With r2SCAN, we obtain for Zn2TiGeO6 in R3 a G of 62 GPa and an elastic modulus of 168 GPa.

With r2SCAN, we obtain for BiMg2AlMo6O24 in Pc a G of 25 GPa and an elastic modulus of 57 GPa.

With r2SCAN, we obtain for CsAlSi3As4 in P2 a G of 19 GPa and an elastic modulus of 47 GPa.

With r2SCAN, we obtain for ThHf5N8 in P4332 a G of 90 GPa and an elastic modulus of 237 GPa.

With r2SCAN, we obtain for palladium aluminum silicide (Pd8AlSi3) in Pm-3m a G of 29.8 GPa and an elastic modulus of 84.5 GPa.

Calculations on MgMoN2 in P63/mmc with r²SCAN+rVV10 yield a G of 206 GPa and an elastic modulus of 493 GPa.

Calculations on titanium tantalum gold nitride (TiTaAuN) in P-3m1 with PBEsol yield a G of 66 GPa and an elastic modulus of 180 GPa.

Calculations on Mg4Ni3Pt9 in Pm-3m with r2SCAN yield a G of 79 GPa and an elastic modulus of 207 GPa.

With r2SCAN, we obtain for ZnBeSi2N4 in Pc a G of 147 GPa and an elastic modulus of 362 GPa.

Calculations on Si4N5 in C2/m with r2SCAN yield a G of 110 GPa and an elastic modulus of 279 GPa.

Calculations on CoHPO3·H2O in Pca21 with r²SCAN+U+rVV10 yield a G of 27 GPa and an elastic modulus of 70 GPa.

With r2SCAN, we obtain for KLi2VSi4O12 in C2 a G of 32 GPa and an elastic modulus of 84 GPa.

With r²SCAN+rVV10, we obtain for NaAgMgSnO4 in P2_1/c a G of 45 GPa and an elastic modulus of 120 GPa.

With r2SCAN, we obtain for lead hafnium oxide (Pb3HfO8) in P2 a G of 55 GPa and an elastic modulus of 145 GPa.

Calculations on BiAs3O9 in P-3m1 with r2SCAN yield a G of 63 GPa and an elastic modulus of 163 GPa.

Calculations on Pb7LaGdTh7Cl48 in P1 with r²SCAN+rVV10 yield a G of 12 GPa and an elastic modulus of 31 GPa.